Simulation summary

| Crystal | Symmetry | System | Functional | Result |
|---|---|---|---|---|
| Si3H4 | I-42d, tetragonal | - | HSE | calculated band gap 4.24 eV |
| zinc blende BSb | - | - | r2SCAN with spin-orbit coupling | split-off energy of the valence edge in r2SCAN 0.346 eV; spin splitting at the valence edge in r2SCAN 0.000 meV; spin splitting at the conduction edge in r2SCAN 2 meV; valley splitting of the valence edge in r2SCAN 0.000 meV |
| yttrium gold bismuth antimonide Y3Au3BiSb3 | R3c, rhombohedral | - | r2SCAN+rVV10 | shear modulus 44 GPa; Young's modulus 112 GPa |
| (110)-oriented Sc2LaBaTlSe2S4 surface | Cc, monoclinic | - | r²SCAN | surface energy 0.48 J/m² |
| V2SiO4 | Fd-3m, cubic | temperature: 300, mass of: Si, mass: 72.6 | Boltzmann equation in r2SCAN+U, with Si's mass set to 72.6 | mean width of the phonons, as a share of their frequency, at 300 K by the Boltzmann equation in r2SCAN+U, with one element's mass changed 0.68 %; share of the lattice thermal conductivity that is tunnelling between modes at 300 K by the Boltzmann equation in r2SCAN+U, with one element's mass changed 1.95 %; share of the heat-carrying phonons' scattering that is by four-phonon collisions at 300 K by the Boltzmann equation in r2SCAN+U, with one element's mass changed 6.9 %; free path beyond which half of the heat is carried at 300 K by the Boltzmann equation in r2SCAN+U, with one element's mass changed 87.9 nm |
| magnesium zirconium hydride MgZr2H6 | P-3m1, trigonal | - | r²SCAN | energy of formation -0.51 eV per atom |
| lanthanum bismuth oxide La2BiO2 | Ibam, orthorhombic | temperature: 300, bands: hse06, doping: 20 | Boltzmann transport in two models of scattering (r2SCAN's bands fitted to HSE06's, with spin-orbit coupling) | two-signed Seebeck coefficient at 300 K 0.0 μV/K |
| silver magnesium aluminum sulfide AgMg2AlS4 | Pmn21, orthorhombic | - | HSE06+D3 | calculated least direct gap 4.05 eV; density 3.04 g/cm³; energy above competing phases 50 meV/atom |
| MgSb2Te4 | R-3m, rhombohedral | temperature: 300, bands: hse06, carriers: electrons, doping: 19 | perturbation theory (r2SCAN) | electronic permittivity, as AMSET was given it 17.5 |
| Ru4Ag3Te8Cl3 | Pmn21, orthorhombic | gap: own, wavelength: 365, period: 100, width: 30, height: 150 | r2SCAN, with independent particles | film's refractive index n at 365 nm 3.26; film's extinction coefficient k at 365 nm 2.35 |
| As2Te2S | R-3m, rhombohedral | - | DD-RSH-CAM with spin-orbit coupling | calculated excess of the least direct gap over the band gap by DD-RSH-CAM 0.04 eV |
| VCuLi2Se2S2 | Cmm2, orthorhombic | - | r²SCAN | energy of formation -1.01 eV per atom |
| palladium tin oxide Pd3SnO8 | P2/m, monoclinic | - | r²SCAN | bulk modulus 71 GPa |
| (11-24)-oriented δ-SnAu surface | P63/mmc, hexagonal | - | r²SCAN | work function 4.67 eV |
| lithium telluride LiTe3 | Im-3m, cubic | - | r2SCAN+rVV10 | energy of formation -0.43 eV per atom |
| Sc-Ru-In compound Sc2Ru3In | P-3m1, trigonal | (02-21) slab | r²SCAN | surface energy 1.72 J/m² |